Tl5Cu (P4/mmm, No. 123), at the lattice parameters of CuIn5
functional: DFT-HSE06
calculated energy band gap: 0.00 eV

BiNa6K6As3 (Cm, No. 8)
functional: PET-MAD-S 1.6 (machine-learned potential)
G_Hill: 10.37 GPa
Hill-averaged Young's modulus: 25.69 GPa
Hill-averaged Poisson ratio: 0.239
polycrystalline longitudinal elastic wave velocity vl: 3.408 km s⁻¹
S-wave velocity of the polycrystalline material: 1.997 km s⁻¹
elastic Debye temperature θD: 207.2 K

ordered Cs1.5K1.5H2F (C2, No. 5)
functional: DFT-HSE06
calculated lowest direct bandgap: 4.063 eV

Sn6Cu3Au2Co (P3m1, No. 156)
functional: DFT-PBEsol
volume: 19.2 Å³/atom